How well do first-principles methods describe KSc(SO4)2 (C2/m)?

Density. Calculations give 2.67 g/cm³ with r²SCAN+rVV10, 2.48 g/cm³ with PBE0 and 2.58 g/cm³ with r2SCAN meta-GGA. Experiment gives 2.58 g/cm³ (monoclinic, KFe(SO4)2 type, X-ray density) and 2.49 g/cm³ (monoclinic, KFe(SO4)2 type, directly measured density).